{"formula": "CoCu3Al3", "sg": "R3m", "case": "+2.4% biaxial strain in the (0001) plane", "xc": "PBEsol", "strain normal to the (0001) plane [%]": -1.325}
{"formula": "Au2Cu", "sg": "P-3m1, No. 164", "case": "under biaxial strain of +1.5% in the (0001) plane", "xc": "PBE", "remark": "doubtful", "strain normal to the (0001) plane [%]": -1.592}
{"formula": "boron oxide", "sg": "R-3c, No. 167", "case": "under biaxial strain of +1% in the (0001) plane", "xc": "r2SCAN+rVV10", "strain normal to the (0001) plane [%]": 0.219}
{"formula": "boron nitride", "sg": "P-6m2, No. 187", "case": "under biaxial strain of +0.8% in the (0001) plane", "xc": "rev-vdW-DF2", "strain normal to the (0001) plane [%]": 0.031}
{"formula": "Sc2Ge2Te5", "sg": "P-3m1, No. 164", "case": "under biaxial strain of +1.5% in the (0001) plane", "xc": "rev-vdW-DF2", "strain normal to the (0001) plane [%]": -1.067}
{"formula": "hexagonal zinc selenide", "case": "under biaxial strain of -1.5% in the (0001) plane", "xc": "PBE", "strain normal to the (0001) plane [%]": 0.876}
{"formula": "NaTlO", "sg": "P63mc, No. 186", "case": "under biaxial strain of +0.5% in the (0001) plane", "xc": "PBEsol", "strain normal to the (0001) plane [%]": -0.132}
{"formula": "PbCdTe2", "sg": "R-3m, No. 166", "case": "under biaxial strain of +0.75% in the (0001) plane", "xc": "PBEsol", "strain normal to the (0001) plane [%]": -0.833}
{"formula": "LaY4N5", "sg": "R-3m, No. 166", "case": "under biaxial strain of -1% in the (0001) plane", "xc": "PBE", "strain normal to the (0001) plane [%]": 0.513}
{"formula": "VNbCN", "sg": "P3m1, No. 156", "case": "under biaxial strain of +1.5% in the (0001) plane", "xc": "r2SCAN", "strain normal to the (0001) plane [%]": -0.705}
{"formula": "1T-titanium disulfide", "case": "under biaxial strain of +2% in the (0001) plane", "xc": "r2SCAN+rVV10", "strain normal to the (0001) plane [%]": -0.974}
{"formula": "cinnabar-phase cadmium telluride", "case": "under biaxial strain of +0.75% in the (0001) plane", "xc": "PBE", "strain normal to the (0001) plane [%]": -0.791}
{"formula": "GaAlNP", "sg": "P3m1, No. 156", "case": "under biaxial strain of +1% in the (0001) plane", "xc": "PBEsol", "strain normal to the (0001) plane [%]": -0.551}
{"formula": "4H-silicon carbide", "sg": "P63mc, No. 186", "case": "under biaxial strain of -0.8% in the (0001) plane", "xc": "PBE", "strain normal to the (0001) plane [%]": 0.154}
{"formula": "Li7NbO6", "sg": "R3, No. 146", "case": "under biaxial strain of +1% in the (0001) plane", "xc": "PBEsol", "strain normal to the (0001) plane [%]": -0.710}
{"formula": "hexagonal Ta5Si3", "sg": "P63/mcm", "case": "+2% biaxial strain in the (0001) plane", "xc": "PBE", "strain normal to the (0001) plane [%]": -1.037}